dissociation of adsorbed cyclo[CH$_2$CH$_2$CH$_2$CH$_2$CH$_2$CH$_2$] into cyclo[CH$_2$CH$_2$CH$_2$CH$_2$CH$_2$CH]* and H* on Mo(321)
functional: harmonic transition-state theory on optB88-vdW//rev-vdW-DF2
remark: the same calculation in rev-vdW-DF2 missed its lab check on barriers
log10 of the forward rate constant in s⁻¹ (200 °C): 7.0
log10 of the forward rate constant in s⁻¹ (300 °C): 8.0
log10 of the forward rate constant in s⁻¹ (400 °C): 8.8
log10 of the backward rate constant in s⁻¹ (300 °C, per site at unit coverages): 1.2
log10 of the reaction probability per collision from the gas (300 °C): -1.1

amorphous 1:1:2 indium-gallium-zinc oxide, nearest metal to an H on metal at interstitial H (charge -1)
functional: r²SCAN
remark: such values missed their lab check; a learned potential made the glass; some sites include a lasting rearrangement of the glass; most sites probably have a lower form
size of the quadrupole coupling C_Q of ⁶⁷Zn (mean over 14 sites where that is Zn): 23.9 MHz
size of the quadrupole coupling C_Q of ⁶⁷Zn (lowest of 14 sites where that is Zn): 5.6 MHz
size of the quadrupole coupling C_Q of ⁶⁷Zn (highest of 14 sites where that is Zn): 44.0 MHz
scatter (1σ) of the size of the quadrupole coupling C_Q of ⁶⁷Zn (over 14 sites where that is Zn): 10.0 MHz
size of the quadrupole coupling C_Q of ⁶⁷Zn (mean over the 9 sites where it's bonded to 3 O and 1 H): 26.7 MHz
size of the quadrupole coupling C_Q of ⁶⁷Zn (mean over the 4 sites where it's bonded to 4 O and 1 H): 20.6 MHz

solid Zr(C7H14NO)4 (C7H14NO has SMILES CC(C)N=C([O-])C(C)C), molecular crystal, space group P-1, 4 formula units per primitive cell
functional: PBE0-D4//rev-vdW-DF2
remark: the same calculation in rev-vdW-DF2 missed its lab check on differences between like compounds
static sublimation energy (no vibrations): 125.5 kJ/mol
sublimation enthalpy at 298 K (estimated as the static energy minus 2RT): 120.5 kJ/mol
D4 dispersion part of the static sublimation energy: 155.8 kJ/mol

the gas-phase dissociative ionization e⁻ + RhCp(CNMe) → RhCp⁺ + CNMe + 2 e⁻, CNMe: methyl isocyanide
functional: B2GP-PLYP-D3(BJ)//ωB97X-D3(BJ)
remark: not checked against measurements; a ground state's spin is unsure
thermochemical threshold energy at 0 K: 8.45 eV

the gas-phase reaction Si(NHtBu)4 → Si(NH2)(NHtBu)3 + Me2C=CH2
functional: ωB97M-V//PBE0-D3(BJ)
remark: not checked against measurements
activation enthalpy at 298 K (one step): 277.2 kJ/mol
Gibbs energy of activation at 298 K and 1 bar (one step): 278 kJ/mol
Gibbs energy of activation at 500 K and 1 bar (one step): 279 kJ/mol
Gibbs energy of activation at 700 K and 1 bar (one step): 280 kJ/mol

surface-bound H$_2$ on silicon-terminated C54-TiSi$_2$(111)
functional: optB88-vdW//rev-vdW-DF2
remark: the same calculation in rev-vdW-DF2 missed its lab check on binding energies
harmonic free energy of adsorption at 10 Pa (200 °C): 0.60 eV
harmonic free energy of adsorption at 10 Pa (300 °C): 0.73 eV
harmonic free energy of adsorption at 10 Pa (400 °C): 0.86 eV

SrPtGe3 (I4mm), r2SCAN structure
functional: r²SCAN+SOC + Boltzmann transport with a constant relaxation time
remark: the same calculation in r2SCAN missed its lab check on Hall coefficients for a constant mean free path
ordinary weak-field Hall coefficient at 295 K (negative if electron-like) (field along a): 2.39 ×10⁻¹⁰ m³/C
ordinary weak-field Hall coefficient at 295 K (negative if electron-like) (field along c): 4.59 ×10⁻¹⁰ m³/C
ordinary weak-field Hall coefficient at 295 K (negative if electron-like) (averaged over directions): 3.12 ×10⁻¹⁰ m³/C

ionizing collision of an electron with a free PbOF$_2$ molecule producing PbF$_2$ + O⁺ + 2e
functional: ωB97M-V//ωB97X-D3(BJ)
remark: not checked against measurements
thermochemical threshold energy at 0 K: 14.23 eV

wurtzite AlN co-doped with Mg (4.17% of cation sites) and Sn (4.17% of cation sites), stress-free, one quasi-random Al44Mg2Sn2N48 cell
functional: HSE
static permittivity perpendicular to c (at fixed strain): 7.89
static permittivity along c (at fixed strain): 9.38

reaction Ru(C2H5)Cp(CO)2* → Ru(C2H5)Cp(CO)* + CO* on Ru(0001) precovered with 1.3 (Cp) per nm², 1.59 nm² cell
functional: harmonic transition-state theory on r²SCAN+rVV10//rev-vdW-DF2
remark: the same calculation in rev-vdW-DF2 missed its lab check on clean surfaces' barriers; may be too fast, as any rise to the separated fragments isn't counted
log10 of the forward rate constant in s⁻¹ (200 °C): 12.1
log10 of the forward rate constant in s⁻¹ (300 °C): 12.2
log10 of the forward rate constant in s⁻¹ (400 °C): 12.3
log10 of the reaction probability per collision from the gas (300 °C, if the layer doesn't block it): 0.0

amorphous 10:1:1 indium-gallium-zinc oxide, O atom (bonded to 2 In and 1 Ga; 3.13 Å from the defect) at an O vacancy holding two H (charge +2; as one H on metal and a hydroxyl; the missing O was bonded to 3 In; nearest metals In at 1.8 Å, In at 2.3 Å, In at 2.3 Å, In at 3.2 Å and In at 3.6 Å)
functional: LAK on r²SCAN geometries
remark: such values missed their lab check; a learned potential made the glass
quadrupole coupling C_Q of ¹⁷O: 4.14 MHz

amorphous HfO$_2$ surface with an OH density of 6.7 nm⁻², reaction [C4H10O3P]H* + MoCl5 → [C4H10O3P]MoCl4* + HCl at a full inhibitor layer of butylphosphonic acid (bound by BuPO3H2 + OH* → PC4H10O3* + H2O; 3.3 per nm²), 1.19 nm² cell
functional: optB88-vdW//r²SCAN+rVV10
remark: not checked against measurements; an unconfirmed saddle; one patch of a glass that a learned potential made
transition-state energy (relative to the separated reactants): 0.08 eV
activation barrier (from the adsorbed state): 0.84 eV